Calculated properties

formula; symmetry; observed; theory; result
TcK₂I₂Br₄; C2/m; -; HSE06; calculated direct band gap 2.36 eV
Na3LiMo2O6; P-1; -; HSE06; calculated direct band gap 1.95 eV
Sc2Cl3; C2/m; -; HSE06; "calculated direct band gap 1.26 eV; calculated Eg^SOC 1.21 eV"
ferrous pyrophosphate; C2/m; -; r2SCAN+U; calculated direct band gap 3.15 eV
C₁₄H₁₀CdN₆O₆; C2/c; -; r2SCAN+rVV10; calculated direct band gap 2.36 eV
Ag3Br5; P-1; -; HSE06; "calculated direct band gap 1.69 eV; calculated Eg^SOC 1.52 eV"
CoSBr; Pmmn; -; HSE06; "calculated direct band gap 1.31 eV; calculated Eg^SOC 1.11 eV; calculated minimum direct band gap with spin-orbit coupling 1.28 eV"
In₂Eu₃P₄; Pnnm; band gap 0.45 eV (orthorhombic, 298 K); HSE06; calculated direct band gap 0.26 eV